First-principles data

Task: estimate the r2SCAN meta-GGA result for Hf2ZrNiPd3As4 (Pm, no. 6).
Answer: resistivity × MFP, worst axis 297 ×10⁻¹⁶ Ω m²

Task: estimate the r2SCAN meta-GGA result for Y6Si2Se3S (C2/m).
Answer: resistivity × MFP, worst axis 26.8 ×10⁻¹⁶ Ω m²

Q: What does r2SCAN meta-GGA give for MgCo6Ge6 (P6/mmm)?
A: The resistivity × MFP, worst axis is 54.8 ×10⁻¹⁶ Ω m².

Q: What does r2SCAN meta-GGA give for Rh2ZrGe (Cmcm)?
A: The resistivity × MFP, worst axis is 21.5 ×10⁻¹⁶ Ω m².

Q: What does r2SCAN meta-GGA give for Zr3WMn8 (P1, no. 1)?
A: The resistivity × MFP, worst axis is 37.6 ×10⁻¹⁶ Ω m² and the current spin polarisation P is 2 %.

Q: What does r2SCAN meta-GGA give for TaWCo6 (P-6m2, no. 187)?
A: The resistivity × MFP, worst axis is 20.6 ×10⁻¹⁶ Ω m².

Task: estimate the r2SCAN meta-GGA result for LaNi4Sn6 (Fmm2).
Answer: resistivity × MFP, worst axis 23.8 ×10⁻¹⁶ Ω m²

Task: estimate the r2SCAN meta-GGA result for SrYZn2 (P4/mmm, no. 123).
Answer: resistivity × MFP, worst axis 21.0 ×10⁻¹⁶ Ω m²

Q: What does r2SCAN meta-GGA give for Co4RhIr3 (C2/m)?
A: The resistivity × MFP, worst axis is 21.3 ×10⁻¹⁶ Ω m².

Q: What does r2SCAN meta-GGA give for MnPd6Al (P4/mmm)?
A: The resistivity × MFP, worst axis is 9.58 ×10⁻¹⁶ Ω m² and the current spin polarisation P is 18 %.

Task: estimate the r2SCAN meta-GGA result for Sr2Au3SnGe4 (P-4m2, no. 115).
Answer: resistivity × MFP, worst axis 49.8 ×10⁻¹⁶ Ω m²

Task: estimate the r2SCAN meta-GGA result for Ca2Ir12P7 (P-3, no. 147).
Answer: resistivity × MFP, worst axis 29.4 ×10⁻¹⁶ Ω m²

Q: What does r2SCAN meta-GGA give for Ti3SnC (Cmcm, no. 63)?
A: The resistivity × MFP, worst axis is 38.6 ×10⁻¹⁶ Ω m².

Q: What does r2SCAN+U give for Ba2UNbO6 (C2/m)?
A: The resistivity × MFP, worst axis is 81.7 ×10⁻¹⁶ Ω m² and the current spin polarisation P is 100 %.

Task: estimate the r2SCAN meta-GGA result for monoclinic Cr3Se4.
Answer: resistivity × MFP, worst axis 76.5 ×10⁻¹⁶ Ω m² and current spin polarisation P 100 %

Task: estimate the r2SCAN meta-GGA result for Y2CrPt3Si4 (P-4m2, no. 115).
Answer: resistivity × MFP, worst axis 221 ×10⁻¹⁶ Ω m²